SOGGA gives H replacing O (H_O) (6-fold site) in Ba3SrTa2O9 (P-3m1) (sublattice concentration 1/27) (remark: doubtful: it includes the strain energy of another functional's geometry) a substitution energy of 5.14 eV.

r2SCAN gives Cu replacing Cd (Cu_Cd) in Cd2GeAs4 (Pnma) (sublattice concentration 1/8) a substitution energy of 0.81 eV.

PBEsol+D3(BJ) predicts that Bi substituting for Te in RbK2TeH (P4/mmm) (1 in 8) (remark: doubtful: it includes the strain energy of another functional's geometry) has a substitution energy of 2.68 eV.

PBEsol gives Si replacing Ga (Si_Ga) in Hf3Co3Ga (Cmcm) (sublattice concentration 1/6) a substitution energy of -0.61 eV.

PET-OMat-S+D3(BJ) (machine-learned potential) gives Sn replacing Ga (Sn_Ga) (site 2 of 2) in Ga3AlAs2Sb2 (C2) (sublattice concentration 1/12) a substitution energy of 0.68 eV.

MS-B86bl gives Cr substituting for Mn in MnAl12 (Im-3) (1 in 4) (remark: doubtful: it includes the strain energy of another functional's geometry) a substitution energy of 0.32 eV.

PBEsol gives Ta replacing Sc (Ta_Sc) in ScTe (P63/mmc) (sublattice concentration 1/16) (remark: doubtful: two programs disagree under PBEsol) a substitution energy of 3.16 eV.

MS1 gives Ga substituting for Si in BaAu2SiSe4 (I222) (1 in 4) (remark: doubtful: it includes the strain energy of another functional's geometry) a substitution energy of -0.01 eV.

r2SCAN+SOC gives Pt replacing Ag (Pt_Ag) in AgInTe2 (I-42d) (sublattice concentration 1/8) (remark: doubtful: it includes the strain energy of another functional's geometry) a substitution energy of 1.06 eV.

PBEsol predicts that Pt substituting for Pd in ScPdAg (I4mm) (1 in 9) has a substitution energy of -0.44 eV.

PET-MAD-S 1.6 (machine-learned potential) gives In replacing Si (In_Si) in Zr3GeSi (C2/m) (sublattice concentration 1/6) a substitution energy of 1.74 eV.

PBEsol gives Sn replacing Ga (Sn_Ga) in ZnGaAsS (R3m) (sublattice concentration 1/13) (remark: doubtful) a substitution energy of 1.55 eV.

LDA predicts that Br replacing As in NiAs-type aluminum arsenide (1/24 substitution) (remark: doubtful: it includes the strain energy of another functional's geometry) has a substitution energy of -0.88 eV.

HSE06 predicts that Al replacing Si (Al_Si) (next to 6 Sc and 3 Zr) in ScZrSi (P31m) (sublattice concentration 1/18) has a substitution energy of 1.64 eV.

PBEsol predicts that Br substituting for B in AlB2-type TiB2 (P6/mmm) (1 in 16) has a substitution energy of 9.68 eV.

r2SCAN predicts that Se substituting for Te (site 1 of 2) in InSbTe2 (R3m) (1 in 14) has a substitution energy of -0.26 eV.

PBEsol gives Nb replacing Hf (Nb_Hf) in MgHfPt2Bi2 (Fdd2) (sublattice concentration 1/4) a substitution energy of 1.63 eV.

SevenNet-0 (machine-learned potential) predicts that Sr substituting for Ca in Ca2LaAl9 (R-3m) (1 in 8) has a substitution energy of 0.28 eV.

TM predicts that Li replacing Sc (Li_Sc) in orthorhombic perovskite ScAlO3 (sublattice concentration 1/8) (remark: doubtful: it includes the strain energy of another functional's geometry) has a substitution energy of 8.03 eV.

r2SCAN+SOC predicts that Mg substituting for Ti in TiNi2Cu (Pmmn) (1 in 8) (remark: doubtful: it includes the strain energy of another functional's geometry) has a substitution energy of 1.36 eV.

WC gives As replacing N (As_N) in MgGeN2 (I-42d) (sublattice concentration 1/20) (remark: doubtful: it includes the strain energy of another functional's geometry) a substitution energy of 3.11 eV.

HSE06 gives Si replacing Sb (Si_Sb) (next to 4 Ga) in Ga3AlPSb3 (Amm2) (sublattice concentration 1/12) (remark: doubtful: it includes the strain energy of another functional's geometry) a substitution energy of 1.04 eV.

rev-vdW-DF2 predicts that Ca replacing Sr (Ca_Sr) in SrMgInAl2 (Imm2) (sublattice concentration 1/9) (remark: doubtful: it includes the strain energy of another functional's geometry) has a substitution energy of 0.26 eV.

HSE06 gives Ge substituting for Ga in Sr3TaGa2O9 (P-3m1) (1 in 4) a substitution energy of -2.21 eV.